We ran DD-PBE0 on RbGeSbBr6 (space group P312) (+1% uniaxial strain along [0001]) and found that its calculated lowest direct bandgap is 4.263 eV. We ran DFT-PBEsol on intermetallic LaNiAl (space group P4/nmm) and found that its bulk elastic modulus is 77 GPa. When SbAs5P6 (space group P31m) is calculated with HSE06+D3(BJ) (remark: doubtful: it relaxed to a cell whose proportions differ from the given one's by over 8%), the formation energy is 0.13 eV atom⁻¹. We ran PET-OMat-S (machine-learned potential) on Sc2PtAg (space group P4/mmm) and found that its average volume per atom is 19.3 A^3/atom. We ran AM05 on BaSr3Mg2As4 (space group Cm) (+1.5% uniaxial strain along [001], other dimensions held) and found that its calculated band-gap energy is 0.91 eV. When LaInAlSn (space group Pmmm) is calculated with DFT-r2SCAN, the density ρ is 6.469 g/cc, the mean nearest-neighbour distance is 3.284 Å, the lattice parameter a is 4.603 Å, the unit-cell edge length b is 4.686 Å, the unit-cell edge length c is 4.753 Å and the mean distance d_avg of the 12 nearest atoms from the Al site is 3.310 Å. When Zr4CN3 (space group Pm-3m) is calculated with DFT (LDA), the average volume per atom is 11.7 A^3/atom. When CdHfN2 (space group I41/amd) is calculated with PET-OMat-S (machine-learned potential), the lowest zone-centre optic mode frequency (negative when imaginary) is -61.93 1/cm. We ran DFT-PBEsol on intermetallic TaPd2 (space group Immm) (-2.25% uniaxial strain along [001]) and found that its lowest zone-centre optic mode frequency (negative when imaginary) is 118.1 1/cm. When cesium cadmium sulfide (Cs2CdS2) (space group Ibam) (+1.6% biaxial strain in the (010) plane) is calculated with DFT-r2SCAN, the average volume per atom is 36.0 A^3/atom. When TiNbV4 (space group F-43m) (on the lattice of TiNbCr4) is calculated with SevenNet-0 (machine-learned potential) (remark: without LO-TO splitting), the highest phonon wavenumber at q = 0 (without LO–TO splitting) is 270 1/cm. When MoGeSi (space group P4/mmm) is calculated with PET-OMat-S (machine-learned potential), the formation energy is -0.27 eV atom⁻¹. We ran DFT-r2SCAN on CrMn2Ni (space group P4/mmm) (+1.5% uniaxial strain along [100], other dimensions held) (remark: doubtful) and found that its net spin moment is 1.35 Bohr magnetons per atom. When CsRbLi4AsP (space group Pmm2) is calculated with DFT-HSE06, the calculated lowest direct bandgap is 1.344 eV. We ran r2SCAN+D3(BJ)-ATM+SOC on cesium rubidium gold iodide (CsRb5Au4I2) (space group C2) and found that its average volume per atom is 44.9 A^3/atom. When Ag2GaBSe4 (space group I-4) is calculated with r2SCAN+D3(BJ), the calculated lowest direct bandgap is 1.442 eV. When In3BP3Sb (space group P3m1) is calculated with DFT-r2SCAN, the density of electronic states g(E) within roughly 0.2 eV on either side of the Fermi level is 0.187 states/eV per atom. When MgPb2Sn2S5 (space group R3m) is calculated with PET-OMat-S (machine-learned potential), the bulk elastic modulus is 55 GPa. When intermetallic InSc3Ag2 (space group P4/mmm) is calculated with OFR2, the density of electronic states g(E) within roughly 0.4 eV on either side of the Fermi level is 0.849 states/eV per atom. We ran rev-vdW-DF2 on cesium sodium potassium iodide (CsNaK4I6) (space group C2/m) (remark: doubtful: it includes the strain energy of another functional's geometry) and found that its formation energy is -1.70 eV atom⁻¹. We ran DFT-HSE06 on Cs2FeGeTe4 (space group I-42m) and found that its average volume per atom is 38.7 A^3/atom. When GaB3N4 (space group P-43m) is calculated with r2SCAN+D3(BJ), the average volume per atom is 7.2 A^3/atom. When yttrium lutetium boride (Y3LuB4) (space group Cm) is calculated with DFT-PBEsol, the average volume per atom is 17.3 A^3/atom. We ran SevenNet-0 (machine-learned potential) on Si2MoWO10 (space group P-1) (remark: doubtful: the cell and its end members may not have kept one structure) and found that its mixing energy relative to SiWO5 and SiMoO5 in the C2/c structure is 0.493 meV/atom.